clean Pt(111) surface, C atom (bonded to 3 H and C) of intact adsorbed acetic acid, adsorption density 0.94 nm⁻²
functional: r2SCAN on r2SCAN+rVV10 geometries
remark: the hole is probably overscreened in this small cell; a charge-transfer final state, so the main line may lie higher
Bader charge on C in the core-hole state, including the charge of the hole: -1.11 e
change in adsorbate Bader electron population from the ground state to the core-hole state (overestimates electron transfer): 0.40

AlN(10-10) with one NH2 on each surface Al atom and one H on each surface N atom, C atom (bonded to 3 H and In; one of 3 alike) of intact adsorbed InMe3, adsorption density 1.08 nm⁻²
functional: r2SCAN on r2SCAN+rVV10 geometries
C Bader charge (ground state): -0.35 e
Bader charge on C in the core-hole state, including the charge of the hole: -1.20 e
change in adsorbate Bader electron population from the ground state to the core-hole state (overestimates electron transfer): 0.11
CLS_max − CLS_min for C 1s over like atoms (initial state): 0.29 eV

hydroxylated anatase TiO2(001), with 4.7 terminal OH per nm², C atom (in C7H18NSi, which has no bond to the surface; bonded to 2 H and 2 C; one of 2 alike) of reacted trimethyl(pyrrolidino)silane (turned into C7H18NSi (with H from the slab, with no bond to the surface)), coverage 0.78 per nm²
functional: r2SCAN on r2SCAN+rVV10 geometries
remark: the real surface's full reconstruction is left out; other products may be lower
C Bader charge (ground state): 0.00 e
Bader charge on C in the core-hole state, including the charge of the hole: -1.10 e
change in adsorbate Bader electron population from the ground state to the core-hole state (overestimates electron transfer): 0.07
CLS_max − CLS_min for C 1s over like atoms (initial state): 0.26 eV

clean Ti(0001) surface, C atom (in C3H7O; bonded to 3 H and C; one of 2 alike) of reacted iPrOH (split into C3H7O (on Ti) and H (on Ti)), adsorption density 0.84 nm⁻²
functional: r2SCAN on r2SCAN+rVV10 geometries
remark: other products may be lower
C Bader charge (ground state): -0.01 e
Bader charge on C in the core-hole state, including the charge of the hole: -1.16 e
change in adsorbate Bader electron population from the ground state to the core-hole state (overestimates electron transfer): 0.36
CLS_max − CLS_min for C 1s over like atoms (initial state): 0.15 eV

bare Ge(100) p(2×2) surface with tilted dimers, C atom (bonded to N and 2 C; one of 2 alike) of intact adsorbed benzotriazole, adsorption density 0.78 nm⁻²
functional: r2SCAN on r2SCAN+rVV10 geometries
remark: less sure, as electrons probably drifted into a level that the hole pulls down
Bader charge on C in the core-hole state, including the charge of the hole: -0.81 e
change in adsorbate Bader electron population from the ground state to the core-hole state (overestimates electron transfer): 0.28

clean C54 TiSi2(001) surface, C atom (bonded to 3 H and N; C-N 1.45 Å; one of 4 alike) of intact adsorbed Sn(NMe2)4, adsorption density 0.64 nm⁻²
functional: r2SCAN on r2SCAN+rVV10 geometries
remark: the thin slab distorts; the surface is metastable, as it has a lower form; partly dissociated, with a bond stretched by over 18%; at best metastable, as a reacted form is lower; the hole is probably overscreened in this small cell; a charge-transfer final state, so the main line may lie higher
Bader charge on C in the core-hole state, including the charge of the hole: -0.72 e
change in adsorbate Bader electron population from the ground state to the core-hole state (overestimates electron transfer): 0.56

Si(111)-2×2 with adatoms plus rest atoms, clean, C atom (bonded to 3 H and C) of intact adsorbed EtSH, adsorption density 0.65 nm⁻²
functional: r2SCAN on r2SCAN+rVV10 geometries
remark: the real surface's full reconstruction is left out; at best metastable, as a reacted form is lower
C Bader charge (ground state): -0.01 e
Bader charge on C in the core-hole state, including the charge of the hole: -1.11 e
change in adsorbate Bader electron population from the ground state to the core-hole state (overestimates electron transfer): 0.16

4H-SiC (#186), Sc_Si-Cl_C complex, 4H stacking, q = 0, on lattice sites C (4 × Si, d = 1.89 Å) and Si (4 × C, d = 1.88–1.89 Å)
functional: r2SCAN
net atomic charge from Bader analysis for one C atom 3.6 Å from the center of the defect: -2.66 e
Si Bader charge averaged over 3 atoms located 3.7 Å from the center of the defect: 2.71 e
net atomic charge from Bader analysis for one C atom 4.2 Å from the center of the defect: -2.73 e